Simulation summary

## V4Co5Sb5 [I-4], (110) surface, ending in Sb over Co, from the bulk band edges
hybrid DFT (HSE06) results
electron affinity (EA): 3.67 eV

## cinnabar-type HgSe [P3221], (10-10) surface, ending in Se over Hg, from the bulk band edges
hybrid DFT (HSE06) results
electron affinity (EA): 4.48 eV

## CuMg9O10 (30-1) [C2/m], CuMg9O10 termination above CuMg9O10, from the bulk band edges
DFT (r2SCAN) results
electron affinity (EA): 3.07 eV

## NaVSi2O6 pyroxene (100), half a layer of NaV termination above O, from the bulk band edges
hybrid DFT (HSE06) results
electron affinity (EA): 1.03 eV

## BN [F-43m], (110) surface, ending in half a plane of BN over BN, from the bulk band edges
DFT (r2SCAN) results
electron affinity (EA): 1.62 eV
experimental value: BN (cubic, F-43m): electron affinity -0.3 eV

## Ag2Ga2Te3Se [C2], (110) surface, ending in Ag over Te, from the bulk band edges
r2SCAN+rVV10 results
electron affinity (EA): 4.25 eV

## TlAgSe (100) [Pnma], half a layer of Tl termination above AgSe, AgSe and 2 Tl, from the bulk band edges
hybrid DFT (HSE06) results
electron affinity (EA): 3.16 eV

## La2O2Se [P-3m1], (01-11) surface, ending in O over La, from the bulk band edges
hybrid DFT (HSE06) results
electron affinity (EA): 1.85 eV

## Na2Mg2NiH6 [Pnma], (101) surface, ending in Na over NaH2, from the bulk band edges
DFT (r2SCAN) results
electron affinity (EA): 0.94 eV

## Lu2WO6 (001) [P2/c], half a layer of Lu termination above 2 O, from the bulk band edges
hybrid DFT (HSE06) results
electron affinity (EA): 2.58 eV

## Sr2Cu3O5 [Immm], (001) surface, ending in SrO over CuO, from the bulk band edges
hybrid DFT (HSE06) results
electron affinity (EA): 1.46 eV

## BaSi2-type BaGe2 (100), Ba termination above Ge, from the bulk band edges
DFT (r2SCAN) results
electron affinity (EA): 1.97 eV